Ba3Pd2 in P63/mmc by r²SCAN -> shear modulus 10 GPa, Young's modulus 26 GPa
Rb2CoTe3O12 in P-1 by r2SCAN+U -> shear modulus 28 GPa, Young's modulus 73 GPa
Co16Al14SiB in Cmmm by r²SCAN -> shear modulus 121 GPa, Young's modulus 300 GPa
Chevrel-phase YMo6S8 in R-3 by r²SCAN -> shear modulus 47 GPa, Young's modulus 121 GPa
AcSi in Cmcm by r²SCAN -> shear modulus 38 GPa, Young's modulus 93 GPa
Ba3(O2)4 in P21/m by r²SCAN -> shear modulus 15 GPa, Young's modulus 40 GPa
PrCrO3 in Pnma by r2SCAN+U -> shear modulus 99 GPa, Young's modulus 253 GPa
ordered Li4Sr1.5Ca1.5Si2N6 in P1 by r²SCAN -> shear modulus 61 GPa, Young's modulus 144 GPa
Ba6Ga10Al2O23(O2) in C2 by r²SCAN -> shear modulus 34 GPa, Young's modulus 89 GPa
Mg2Ni9O13 in Cm by r²SCAN -> shear modulus 74 GPa, Young's modulus 196 GPa
NaCu6Rh9O18 in C2/m by r²SCAN -> shear modulus 38 GPa, Young's modulus 100 GPa
Rb2HI in R-3m by r2SCAN+rVV10 -> shear modulus 6 GPa, Young's modulus 16 GPa